TeSe (space group I4/m) by r²SCAN+rVV10 -> interband contribution to ε_2 at 0.5 eV 77, interband contribution to ε_2 at 0.75 eV 47, interband contribution to ε_2 at 1 eV 30, interband contribution to ε_2 at 1.25 eV 17, interband contribution to ε_2 at 1.5 eV 11, interband contribution to ε_2 at 2 eV 10
Sr2Ni4Sb3As (space group P-4m2) by DFT (r2SCAN) -> interband contribution to ε_2 at 0.5 eV 67, interband contribution to ε_2 at 0.75 eV 43, interband contribution to ε_2 at 1 eV 25, interband contribution to ε_2 at 1.25 eV 16, interband contribution to ε_2 at 1.5 eV 12, interband contribution to ε_2 at 2 eV 8.5
ZrPtAu (space group I4mm) by DFT (r2SCAN) -> interband contribution to ε_2 at 0.5 eV 0.00, interband contribution to ε_2 at 0.75 eV 0.39, interband contribution to ε_2 at 1 eV 3.9, interband contribution to ε_2 at 1.25 eV 9.3, interband contribution to ε_2 at 1.5 eV 16, interband contribution to ε_2 at 2 eV 11
Ca2ZnSn (space group Fm-3m) by DFT (r2SCAN) -> interband contribution to ε_2 at 3 eV 12, interband contribution to ε_2 at 5 eV 4.5
Sc2AgSn (space group P4/mmm) by DFT (r2SCAN) -> interband contribution to ε_2 at 3 eV 12, interband contribution to ε_2 at 5 eV 9.3
Sr2Ag5Zn5 (space group Pmmm) by DFT (r2SCAN) -> interband contribution to ε_2 at 0.5 eV 71, interband contribution to ε_2 at 0.75 eV 44, interband contribution to ε_2 at 1 eV 27, interband contribution to ε_2 at 1.25 eV 16, interband contribution to ε_2 at 1.5 eV 12, interband contribution to ε_2 at 2 eV 8.7
Zr4Pt (space group I4/mmm) by DFT (r2SCAN) -> interband contribution to ε_2 at 3 eV 14, interband contribution to ε_2 at 5 eV 13
EuC10 (space group Im-3) by DFT (r2SCAN) -> interband contribution to ε_2 at 0.5 eV 3.2, interband contribution to ε_2 at 0.75 eV 5.2, interband contribution to ε_2 at 1 eV 11, interband contribution to ε_2 at 1.25 eV 16, interband contribution to ε_2 at 1.5 eV 20, interband contribution to ε_2 at 2 eV 14
Nb14MoGa (space group P4/mmm) by DFT (r2SCAN) -> interband contribution to ε_2 at 0.5 eV 110, interband contribution to ε_2 at 0.75 eV 77, interband contribution to ε_2 at 1 eV 52, interband contribution to ε_2 at 1.25 eV 40, interband contribution to ε_2 at 1.5 eV 34, interband contribution to ε_2 at 2 eV 22
Sc5Pt2 (space group Ibam) by DFT (r2SCAN) -> interband contribution to ε_2 at 3 eV 9.9, interband contribution to ε_2 at 5 eV 11
AgAuGa (space group P-6m2) by DFT (r2SCAN) -> interband contribution to ε_2 at 0.5 eV 40, interband contribution to ε_2 at 0.75 eV 44, interband contribution to ε_2 at 1 eV 51, interband contribution to ε_2 at 1.25 eV 32, interband contribution to ε_2 at 1.5 eV 29, interband contribution to ε_2 at 2 eV 19
Na2Ag3Zn (space group R-3m) by DFT (r2SCAN) -> interband contribution to ε_2 at 3 eV 2.0, interband contribution to ε_2 at 5 eV 2.2
Li15Au4 (space group I-43d) by DFT (r2SCAN) -> interband contribution to ε_2 at 3 eV 1.0, interband contribution to ε_2 at 5 eV 3.2
Hf3O (space group R-3c) by DFT (r2SCAN) -> interband contribution to ε_2 at 3 eV 16, interband contribution to ε_2 at 5 eV 6.7
YZr8 (space group I4/mmm) by DFT (r2SCAN) -> interband contribution to ε_2 at 3 eV 15, interband contribution to ε_2 at 5 eV 6.3
Ho5Tl3 (space group I4/mcm) by DFT (r2SCAN) -> interband contribution to ε_2 at 0.5 eV 57, interband contribution to ε_2 at 0.75 eV 44, interband contribution to ε_2 at 1 eV 39, interband contribution to ε_2 at 1.25 eV 32, interband contribution to ε_2 at 1.5 eV 24, interband contribution to ε_2 at 2 eV 11